DFT results

Calculations on a (101̄0)-oriented surface of Hf₆Sn₂Ge (P6̄2m) (13.1 Å thick film) with SG4 yield a density of states within about 0.2 eV of the Fermi level of 0.841 states/eV per atom.

Calculations on La₈AsP₃Te₄ (R3̄m) with LDA yield a density of states within about 0.4 eV of the Fermi level of 0.385 states/eV per atom.

Calculations on BaMgO₂ (P4/nmm) with r2SCAN yield a calculated smallest direct gap of 3.342 eV.

Calculations on a (100)-oriented surface of MgAg₂GeTe₄ (I4̄2m) (15.8 Å thick film) with HSE06 yield a mean distance to the nearest neighbour of 2.647 Å, a distance between the film's outermost nuclei of 16.03 Å and a shortest distance between two atoms of 2.531 Å.

With HSE06, we obtain for a (110)-oriented surface of K₅AuCl₄ (C2/m) (12.6 Å thick film) an ionization energy of 5.4 eV.

With r2SCAN+rVV10, we obtain for NaBa₄CuC₂O₁₀ (I4̄2m) (remark: doubtful) a calculated widest gap near the Fermi level of 1.809 eV.

With HSE12, we obtain for a (112̄0)-oriented surface of HgSnS (P3m1) (9.9 Å thick film) an electron affinity of 3.5 eV.

Calculations on a (101̄1)-oriented surface of alpha-titanium (15.4 Å thick film) with HSE06 yield a work function of 3.7 eV. In the lab, Ti (P63/mmc) shows a work function of 4.45 eV (photoelectric).

With PBEsol+DMFT, we obtain for an Y-on-Ti substitution (Y_{Ti}) in alpha-titanium sesquioxide (1 out of 16) a largest lasting moment of a d shell in the paramagnet of 0.310 μB and a largest instantaneous moment of a d shell of 1.354 μB.

With PBEsol, we obtain for a Hf-on-Cd substitution (Hf_{Cd}) in Ag₂CdSiS₄ (Pmn2₁) (1 out of 4) a substitution energy of 0.5 eV.

With PBEsol, we obtain for the (11-20) surface of TbPtP (P-6m2) (10.2 Å film) a surface energy of 1.6 J/m2.

With PBEsol, we obtain for a (100)-oriented surface of Np₂Ni₂In (P4/mbm) (3.5 Å thick film) (remark: not the ground state; doubtful) a largest spin moment on one atom of 3.531 μB.